Computed values

1. InGaZnO4 (P2/m), Mg on Zn's site next to a vacancy of Zn, Ga and Zn ordered in rows, charge -1, spin 1/2, about C1 symmetry, nucleus: Zn with 4 O at 1.97 to 1.99 Å, 1.99 Å from the atom with the most spin: HSE06 (remark: this charge is never the stable one) quadrupole coupling eQVzz/h of ⁶⁷Zn 10.6 MHz, field-gradient asymmetry η 0.22, net spin on the atom (in its Voronoi cell) 0.001 electrons, net s spin on the atom (in its PAW sphere) -0.004 electrons, net p spin on the atom (in its PAW sphere) -0.006 electrons, net d spin on the atom (in its PAW sphere) 0.010 electrons